DFT results

crystal & space group & system & theory & remark & result \\
\hline
Y$_2$CoNiB$_2$N$_2$ & P$\bar{4}$m2 & point defect $\mathrm{Zn_{Co}}$, on 1 of 4 sublattice sites & r²SCAN+rVV10 & - & energy of substitution 1.01 eV \\
Hf$_7$TaC$_6$N$_2$ & Cm & neutral point defect $\mathrm{V_{Hf}}$ (site 1 of 7), cell size N$_{atoms}$ = 48 & r2SCAN meta-GGA & - & average outward relaxation of the first-neighbor shell around the defect 0.137 angstrom; maximum atomic displacement in the host lattice 0.162 angstrom \\
WSi2C3 & Imm2 & (100) surface, 9.1 Å film & r2SCAN meta-GGA & - & surface energy σ 1.94 J m-2 \\
CoAg$_3$Cu$_2$ & C2/m & - & OFR2 & - & electronic DOS in a window of about ±0.2 eV centered on the Fermi energy 0.530 states/eV per atom; spin polarization around the Fermi energy -48.22 %; largest on-site spin moment 1.673 μ_B \\
NbIr$_2$Rh & P4/mmm & - & MACE-MPA-0 (machine-learned potential) & - & Hill shear modulus 175.5 GPa; VRH-averaged elastic modulus E 447.9 GPa; single-crystal elastic constant C11 542.1 GPa; single-crystal elastic constant C12 238.7 GPa; single-crystal elastic constant C13 234.9 GPa; single-crystal elastic constant C33 500.2 GPa \\
GaAl$_7$P$_8$ & P$\bar{4}$2m & neutral point defect $\mathrm{V_{P}}$ (next to 3 Al and 1 Ga), cell size N$_{atoms}$ = 64 & DFT-LDA & doubtful: the moment doesn't fit the electron count, so bands are partly filled on this k-mesh & cell spin magnetic moment 0.748 μ_B; largest on-site spin moment 0.135 μ_B \\
Cd$_5$ZnSe$_5$Te & Pmm2 & point defect $\mathrm{Au_{Cd}}$ (site 5 of 5), on 1 of 10 sublattice sites & r2SCAN meta-GGA & doubtful & cell spin magnetic moment 0.407 μ_B; largest on-site spin moment 0.108 μ_B \\
CoNi$_7$ & P$\bar{6}$m2 & neutral point defect $\mathrm{B_{i}}$, Ni-rich environment, 24 atoms per supercell & r2SCAN meta-GGA & - & E$_f$ 0.64 eV \\
Sc$_4$Ni$_3$PtSe$_{14}$ & R$\bar{3}$m & - & mBEEF & - & calculated band gap 0.00 eV \\
MgGa$_2$(110) surface & I4/mmm & 8.6 Å thick layer & GAM & - & electronic DOS in a window of about ±0.2 eV centered on the Fermi energy 0.460 states/eV per atom \\
Re$_2$SSe$_3$ & P$\bar{1}$ & point defect $\mathrm{Sb_{Se}}$ (site 2 of 3), on 1 of 18 sublattice sites & rVV10 & - & calculated maximum gap around the Fermi energy 0.564 eV; calculated electronic gap between occupied and empty levels 0.000 eV \\
ZrIrRhIn & I$\bar{4}$m2 & - & BEEF-vdW & - & electronic DOS in a window of about ±0.4 eV centered on the Fermi energy 0.336 states/eV per atom \\